Computed values

When a substrate-free ZrO2 film 8 cation layers thick, cut parallel to the (101) plane of the tetragonal P42/nmc crystal (pristine surface, indexed using lattice parameters 3.6, 3.6 and 5.2 Å) is calculated with r²SCAN+rVV10 (remark: not checked against measurements), the ⟨q_Bader⟩ of cations in cation layer 1 (surface layer = 1, average of both faces) is 2.67 e, the ⟨q_Bader⟩ of cations in cation layer 2 (surface layer = 1, average of both faces) is 2.69 e, the ⟨q_Bader⟩ of cations in cation layer 3 (surface layer = 1, average of both faces) is 2.69 e and the ⟨q_Bader⟩ of cations in cation layer 4 (surface layer = 1, average of both faces) is 2.69 e.

We ran r²SCAN+rVV10 on a vacuum-separated HfO2 (001) slab containing 4 cation layers and constructed from the monoclinic structure (space group P21/c) (clean slab with optimized in-plane lattice vectors, areas as cleaved) (remark: not checked against measurements; the film left that phase as it relaxed, and what it became depends on the search) and found that its ⟨q_Bader⟩ of cations in cation layer 1 (surface layer = 1, average of both faces) is 2.60 e and its ⟨q_Bader⟩ of cations in cation layer 2 (surface layer = 1, average of both faces) is 2.63 e.

We ran r²SCAN+rVV10 on a free-standing (112) film of 8 cation layers cut from tetragonal (P42/nmc) Hf0.5Zr0.5O2 (indexed on a 3.6 × 3.6 × 5.2 Å cell, Hf and Zr in alternate planes, with 3 HF taken up on each face per 37 Å² cell) (remark: not checked against measurements; it may have no barrier to the lower form; only metastable) and found that its ⟨q_Bader⟩ of cations in cation layer 1 (surface layer = 1, average of both faces) is 2.73 e, its ⟨q_Bader⟩ of cations in cation layer 2 (surface layer = 1, average of both faces) is 2.67 e, its ⟨q_Bader⟩ of cations in cation layer 3 (surface layer = 1, average of both faces) is 2.68 e and its ⟨q_Bader⟩ of cations in cation layer 4 (surface layer = 1, average of both faces) is 2.68 e.